First-principles data

According to RPBE ΔSCF on r2SCAN+rVV10 geometries, a C atom (in C6MoO5; bonded to O and Mo; C-O 1.18 Å, C-Mo 2.02 Å) of reacted Mo(CO)6 (split into C6MoO5 (on Si and Ti) and O (on Si and Ti)) on clean C54-TiSi₂(001) slab (surface coverage 0.64 nm⁻²) (remark: not checked against measurements; the thin slab distorts; the surface is metastable, as it has a lower form; other products may be lower) has a C 1s core-level shift (work function of the adsorbate-free surface added) with respect to C bound to O and Mo in gaseous molybdenum hexacarbonyl of -3.29 eV.
According to r2SCAN+rVV10, the etch step (*O)3SiF + HF(g) → (*O)2SiF2 + *OH (HF breaking the Si-O back bond) on α-SiO₂ (quartz) (10-10) with 7.6 vicinal Si–OH per nm² (cell area 1.31 nm²) has a barrier ZPE correction (referenced to the adsorbed initial state) of -0.07 eV, a zero-point energy correction to the TS energy with respect to the isolated reactants of 0.02 eV, a ZPE correction to E_ads (before reaction) of 0.09 eV and a ΔZPE of reaction, from isolated reactants to product of 0.10 eV.
At the ωB97M-V/SMD//B3LYP-D4 level, the aqueous-phase Si–O bond cleavage of Si(NH₂)₃–OSiH₃ (silicon oxynitride cluster) by HF₂⁻ in the presence of NH₄⁺ (3 additional explicit water molecules, 1 M preassociated etchant, associative pathway) (remark: this method missed its lab check) shows a G(reactant complex) − G(separated reactants) at 25 °C of 20.1 kJ mol⁻¹, an activation free energy from the separated reactants to the first transition state (Si–F bond formation) at 25 °C of 22.2 kJ mol⁻¹, a free-energy difference at 25 °C (first intermediate, an adduct, minus separated reactants) of -37.3 kJ mol⁻¹, a relative free energy of the second transition structure (H transfer) at 25 °C, with the sum of the isolated reactants set to zero of -21.0 kJ mol⁻¹, a relative free energy at 25 °C of the adduct formed as the second intermediate, with the sum of the isolated reactants set to zero of -25.4 kJ mol⁻¹ and a third transition-state free energy at 25 °C for silicon–oxygen bond formation with hydrogen transfer, referenced to infinitely separated reactants of 8.1 kJ mol⁻¹.
At the HSE06 ΔSCF on r2SCAN+rVV10 geometries level, a C atom (in a molecule with no bond to the surface; bonded to 3 H and N; one of 2 alike) of intact adsorbed HNMe2 on Si(100)-2×1 surface saturated with H–Si–Si–OH dimers, all oriented the same way within a row (surface coverage 0.85 nm⁻²) (remark: the surface is metastable, as it has a lower form) shows a C 1s binding energy (referenced to the vacuum level of the adsorbate-free surface, calibrated to one measured line) of 290.46 eV.